cubic AuRh3 [Pm-3m]; MACE-MPA-0 (machine-learned potential) (remark: without LO-TO splitting); highest Γ-point phonon frequency: 185 cm-1
rhombohedral C6H18Cr2N12 [R-3]; SOGGA11 (remark: doubtful); me*: 8.18 m0